Computed values

DFT (r2SCAN) predicts that aluminum vacancy hopping in Ta2AlC in No. 194 (diffusion of the material's own atoms) (remark: not checked against measurements; activation energies built on it missed their lab check) has an E_m in the (001) plane of 0.67 eV.
DFT (r2SCAN) gives a Si dangling bond (backed by one Ge, one O and one Si) near the interface of HfO2/SiO2 on Si0.75Ge0.25(001) strained to Si (0.6 Å into the Si0.75Ge0.25 from interface 1, the upper (001) face of Si0.75Ge0.25 against SiO2, total charge 0, reaction: Si-F + H2O → Si-OH + HF) (remark: one path at one site in one model; more than one step, with one saddle converged; not checked against measurements) an energy of the transition state with respect to a lone neutral passivated site and a free H2O molecule of 1.56 eV.
HSE06 on r²SCAN geometries predicts that an O atom (bonded to 2 Ga and 1 Zn; 2.72 Å from the defect) at an O vacancy (charge 0; the missing O was bonded to 2 In, 1 Ga and 1 Zn; nearest metals In at 1.8 Å, In at 1.9 Å, Ga at 2.2 Å, Zn at 2.5 Å and Ga at 3.6 Å) in amorphous multicomponent oxide with In, Ga and Zn cations in a mole ratio of 1:3:2 (remark: such values missed their lab check; a learned potential made the glass) has a ¹⁷O quadrupole coupling constant (C_Q) of -3.45 MHz.
r²SCAN+rVV10 predicts that the reaction Cl(g) → Cl(surface) on Cl-covered Ag(100) at a coverage of 9.0 Cl atoms/nm², starting from the clean surface (1.33 nm² slab cell) (remark: this method missed its lab check; a rebuilt layer, which a real surface needn't reach) has an average reaction energy from zero to this coverage of -3.07 eV.
hybrid DFT (HSE06) gives substitutional silver on the zinc site in wurtzite ZnO in No. 186 (charge 0, spin 1/2, about C3v symmetry, nucleus: Zn with 4 O at 1.95 to 1.98 Å, 3.23 Å from the atom with the most spin, mean of 3 alike) (remark: the isotropic part lacks core polarization) a ⁶⁷Zn isotropic hyperfine interaction A_iso of -3.02 MHz and a Zn-67 anisotropic HFCC A_dip (A∥ = A_iso + 2A_dip) of 0.56 MHz.
optB88-vdW//rev-vdW-DF2 gives the transformation of surface-bound MoO2(NH)Cl2 into surface-bound MoO2(HCl)NCl on the Mo/N-terminated (001) facet of β-phase Mo2N (remark: this method puts whole depositions too far uphill) a reaction energy for separately adsorbed reactants and products of 1.27 eV.
harmonic transition-state theory on rev-vdW-DF2 gives the Si3H8* + Cl* -> SiH3SiH2SiH2* + HCl* step on the Si-terminated NbSi2(10-12) slab (remark: this method missed its lab check on barriers; a lower path, on which other bonds change too, may exist) a log10(k_f/s⁻¹) at 200 °C, per site at unit coverages of -5.9, a log10(k_f/s⁻¹) at 300 °C, per site at unit coverages of -2.2, a log10(k_f/s⁻¹) at 400 °C, per site at unit coverages of 0.3 and a log10 of the reverse rate constant in s⁻¹ at 300 °C, per site at unit coverages of 4.2.
CCSD(T)//ωB97X-D3(BJ) gives the gas-phase ion-pair formation e⁻ + GaEtCl2 → GaCl2⁻ + C2H5⁺ + e⁻ (remark: not checked against measurements) a 0 K thermochemical threshold energy of 8.10 eV.
binary-encounter-Bethe (BEB) theory on Hartree-Fock orbitals with an ωB97M-V threshold predicts that gaseous RuCp(allyl)(CO) (name: (allyl)(carbonyl)(cyclopentadienyl)ruthenium) (remark: not checked against measurements; Hartree-Fock's electronic state may differ from DFT's) has a total electron impact ionisation cross-section at 8 eV of 0.0670 Å², a total electron impact ionisation cross-section at 10 eV of 0.642 Å², a total electron impact ionisation cross-section at 12 eV of 1.92 Å², a total electron impact ionisation cross-section at 15 eV of 4.24 Å², a total electron impact ionisation cross-section at 20 eV of 9.17 Å² and a total electron impact ionisation cross-section at 30 eV of 17.0 Å².
PBE0-D3(BJ)//ωB97X-D3(BJ) gives the gas-phase dissociation SiH3(iPr-amd) → SiH2(iPr-amd) + H (iPr-amd: N,N'-diisopropylacetamidinato) (remark: not checked against measurements) a D_0 of 3.53 eV.
HISS predicts that H interstitial in amorphous In-Ga-Zn-O (In:Ga:Zn = 1:1:2) (averaged across sites, E_F at the CBM, relative to half the H2 energy) (remark: a learned potential made the glass; not checked against measurements; some of its traps are shallow in r2SCAN, and may ionise in a larger cell) has a formation energy in charge state -1 of 0.35 eV.
scalar-relativistic r²SCAN gives a pair of neutral Cu and Rh atoms in vacuum (different orbitals for different spins, lowest state found) a number of unpaired electrons (n_α − n_β) at r = 0.8 Å of 0.00, a number of unpaired electrons (n_α − n_β) at r = 0.9 Å of 0.00, a number of unpaired electrons (n_α − n_β) at r = 1 Å of 0.00, a number of unpaired electrons (n_α − n_β) at r = 1.1 Å of 0.00, a number of unpaired electrons (n_α − n_β) at r = 1.2 Å of 0.00 and a number of unpaired electrons (n_α − n_β) at r = 1.3 Å of 0.00.
r²SCAN+rVV10 gives a free-standing (001) slab of nonpolar orthorhombic (Pbcn) Hf0.5Zr0.5O2 with 6 cation layers (pristine surface, alternating planes of hafnium and zirconium, indexed using lattice parameters 5.0, 5.7 and 5.2 Å) (remark: not checked against measurements) a distance between cation planes 1 and 2, counting inward from the surface (average of top and bottom faces) of 2.564 Å, a distance between cation planes 2 and 3, counting inward from the surface (average of top and bottom faces) of 2.640 Å and a distance between cation planes 3 and 4, counting inward from the surface (average of top and bottom faces) of 2.575 Å.
LAK on r²SCAN geometries predicts that ZnO (hexagonal, P63mc) with 6.25% Lu occupancy on the Zn site (2.6×10²¹ cm⁻³) (periodic dopants in charge state q = 0, undoped lattice parameters from r2SCAN, w/o SOC) (remark: not checked against measurements) has a rigid-band Fermi level above the CBM of the pristine host at the same electron density of 1.737 eV and a rigid-band density of states at the Fermi level of the undoped host at the same electron concentration of 3.3e+21 per eV per cm³.
transition-state theory on optB88-vdW//r²SCAN+rVV10 predicts that the reaction Hf(MeCp)2Me(OMe) → C14H19HfO* + H* (by C-H scission; Hf(MeCp)2Me(OMe) = methoxo(methyl)bis(methylcyclopentadienyl)hafnium) at a full inhibitor layer of pyridine (bound by pyridine → C5H4N* + ½ H2; 4.7 per nm²) on bare W(110) surface (1.48 nm² supercell, gas pressure 10 Pa) (remark: not checked against measurements; the inhibitors move aside, over an unknown barrier; with estimated vibrations) has an E_a(from adsorbed state, 250 °C) in the Arrhenius rate law of 2.44 eV, a log10 of the surface reaction rate constant relative to the adsorbed state, k in s⁻¹, T = 250 °C of -12.8 and a lg of the reactive collision probability at the surface at 250 °C of -24.2.
hybrid DFT (HSE06) predicts that polar orthorhombic (Pca21) Hf0.5Zr0.5O2 with Y on 12.5% of the cation sites and Nb on 12.5% of the cation sites (zero stress, single Hf12Zr12Y4Nb4O64 SQS, single domain, axis 1 ∥ long axis, axis 3 ∥ P (fluorite reference)) (remark: not checked against measurements) has an elastic modulus C11 of 274 GPa, an elastic modulus C22 of 374 GPa, an elastic modulus C33 of 371 GPa, an elastic modulus C23 of 116 GPa, an elastic modulus C13 of 71 GPa and an elastic modulus C12 of 98 GPa.